[GGA-PBEsol] diffusion of the Si self-interstitial along the coincidence interface of tetragonal WSi2(110) with N-terminated TiN(111), matched at 4:9 surface cells, rotated by 0.2°, TiN strained by 1.2% and 0.4% (remark: the same calculation in r2SCAN missed its lab check; an idealized interface): segregation energy referenced to the identical defect in bulk WSi2 (negative values favor segregation) = -6.29 eV
[r2SCAN meta-GGA] diffusion of the pair of substitutional Cu and a vacancy on Si sites along the (114)[1-10] symmetric tilt grain boundary in C11b WSi2 (remark: not checked against measurements): segregation energy referenced to the identical defect in bulk WSi2 (negative values favor segregation) = -3.02 eV